Computed values

## PtMn<sub>2</sub>Ni<sub>2</sub> (space group No. 83), 1:1 superlattice
MS-B86bl results
density of states within about 0.4 eV of the Fermi energy: 0.772 states/eV per atom
spin polarisation in the vicinity of the Fermi level: 15.38 %
maximum site-projected spin moment: 3.717 Bohr magnetons

## Ti<sub>6</sub>GeSb (space group No. 12), 2:2 superlattice
DFT (r2SCAN) results
density of states within about 0.4 eV of the Fermi energy: 0.928 states/eV per atom

## Cr<sub>2</sub>Mn<sub>3</sub>Al (space group No. 123)
DFT (r2SCAN) results
density of states within about 0.4 eV of the Fermi energy: 0.661 states/eV per atom

## CoPdB<sub>2</sub> (space group No. 14), 2:2 superlattice
AM05 results
density of states within about 0.4 eV of the Fermi energy: 0.468 states/eV per atom

## Zr<sub>2</sub>B (space group No. 166)
TM results
density of states within about 0.4 eV of the Fermi energy: 0.667 states/eV per atom

## WCo<sub>4</sub>Pt (space group No. 216)
AM05 results
density of states within about 0.4 eV of the Fermi energy: 1.506 states/eV per atom
spin polarisation in the vicinity of the Fermi level: -47.86 %
maximum site-projected spin moment: 0.996 Bohr magnetons

## Y<sub>2</sub>Co<sub>4</sub>SiGe (space group No. 12), 2:2 superlattice
DFT-PBEsol results
density of states within about 0.4 eV of the Fermi energy: 0.742 states/eV per atom
spin polarisation in the vicinity of the Fermi level: -8.26 %
maximum site-projected spin moment: 0.277 Bohr magnetons

## ZrNbC (space group No. 156), 1:1 superlattice
rSCAN results
density of states within about 0.4 eV of the Fermi energy: 0.769 states/eV per atom

## Ga<sub>2</sub>B<sub>2</sub>P<sub>3</sub>Sb (space group No. 156)
vdW-DF3-opt1 results
density of states within about 0.4 eV of the Fermi energy: 0.205 states/eV per atom

## AgCuAuI2Br2 (space group C2), 1 + 1 superlattice
WC results
density of states within about 0.4 eV of the Fermi energy: 0.741 states/eV per atom

## Zn<sub>2</sub>SeS (space group No. 123), 1:1 superlattice
hybrid DFT (HSE06) results
density of states within about 0.4 eV of the Fermi energy: 0.151 states/eV per atom

## NbWC<sub>2</sub> (space group No. 25), 3:3 superlattice
mBEEF results
density of states within about 0.4 eV of the Fermi energy: 0.501 states/eV per atom

## HfFeIrGa (space group No. 216)
DFT-PBEsol results
density of states within about 0.4 eV of the Fermi energy: 0.318 states/eV per atom

## TiNbAl<sub>2</sub> (space group No. 123), 1:1 superlattice
hybrid DFT (HSE06) results
density of states within about 0.4 eV of the Fermi energy: 0.452 states/eV per atom
arithmetic mean of the Voigt and Reuss shear moduli: 81.13 GPa
isotropic Young's modulus in the Voigt–Reuss–Hill (VRH) scheme: 203.6 GPa
stiffness matrix element C11: 293.8 GPa
stiffness matrix element C12: 49.99 GPa
stiffness matrix element C13: 84.32 GPa

## MgHfZr (space group No. 11), 2:2 superlattice
HSE03 results
density of states within about 0.4 eV of the Fermi energy: 0.503 states/eV per atom

## IrPb<sub>2</sub> (space group No. 225)
DFT-PBEsol results
density of states within about 0.4 eV of the Fermi energy: 0.443 states/eV per atom

## Ca<sub>2</sub>Cu<sub>2</sub>BiSb (space group No. 115), 2:2 superlattice
DFT (LDA) results
density of states within about 0.4 eV of the Fermi energy: 0.072 states/eV per atom

## La<sub>2</sub>Ni<sub>4</sub>InPb (space group No. 10), 2:2 superlattice
DFT (r2SCAN) results
density of states within about 0.4 eV of the Fermi energy: 0.693 states/eV per atom

## SnPbTe<sub>2</sub> (space group No. 164), 1:1 superlattice
DFT (r2SCAN) results
density of states within about 0.4 eV of the Fermi energy: 0.116 states/eV per atom

## LaAuInGa<sub>2</sub> (space group No. 44)
SCAN+rVV10 results
density of states within about 0.4 eV of the Fermi energy: 0.283 states/eV per atom

## PdPt<sub>2</sub>NiSiGe (space group No. 156), 4:4 superlattice
DFT-PBEsol results
density of states within about 0.4 eV of the Fermi energy: 0.341 states/eV per atom

## GdErB<sub>3</sub>C<sub>2</sub> (space group No. 47), 2:2 superlattice
HISS results
density of states within about 0.4 eV of the Fermi energy: 0.204 states/eV per atom
spin polarisation in the vicinity of the Fermi level: 11.13 %
maximum site-projected spin moment: 6.978 Bohr magnetons

## Nb2SeS (space group Pmm2), 2 + 2 superlattice
DFT (r2SCAN) results
density of states within about 0.4 eV of the Fermi energy: 0.629 states/eV per atom

## SrMg2InO (space group P4/mmm)
DFT (r2SCAN) results
density of states within about 0.4 eV of the Fermi energy: 0.309 states/eV per atom